Computed values

Calculations on the initial uptake of tricarbonyl(trimethylenemethane)ruthenium after the inhibitor acetic acid (100 Pa; a layer with a one-molecule gap in each cell wherever it stays) on amorphous MoO3 with 4.1 OH per nm² (a model of molybdenum's native oxide) versus amorphous SiO2 with 4.1 OH per nm² (precursor at 10 Pa) with transition-state theory on optB88-vdW//r²SCAN+rVV10 (no better than guessing on published processes) (remark: r2SCAN+rVV10 missed its lab check on sticking probabilities; first steps on ideal surfaces, not a film's selectivity; one patch of a glass that a learned potential made; the reference surface relaxed to a lower form; the slab has a lower form; this approach missed its lab check on selectivity; uptake on oxidised Mo is rough) yield a log10 of the uptake rate on oxidised Mo over that on SiO2 (150 °C) of 2.5.